First-principles data

GGA-PBE run on Sn3Ni2Hf3 in Amm2, No. 38 finished: density = 10.48 g/cm³, energy above competing phases = 111 meV/atom, cohesive energy = 5.23 eV/atom, states at Fermi level = 0.32 per eV per atom
r²SCAN+rVV10 run on PdTl2Se2 in Pbam, No. 55 finished: density = 8.82 g/cm³, energy above competing phases = -4 meV/atom, cohesive energy = 3.34 eV/atom, states at Fermi level = 0.08 per eV per atom
r²SCAN+rVV10 run on Sr2ScRuO6 in P21/c finished: net magnetic moment = 0.00 μB/atom
r²SCAN run on CoNa4O4 in P-42_1c, No. 114 finished: net magnetic moment = 0.56 μB/atom
r²SCAN run on Co3Mo2Si Laves phase finished: formation energy = -0.18 eV/atom
r²SCAN run on Ag5SmSb2 in P4/nmm, No. 129 (remark: 4f moments left out) finished: net magnetic moment = 0.00 μB/atom
GGA-PBE run on AlNiZr in P-62m, No. 189 finished: bulk modulus = 138 GPa
r²SCAN+U run on Fe3CoLi2O6 in C2/m, No. 12 finished: energy above competing phases = 38 meV/atom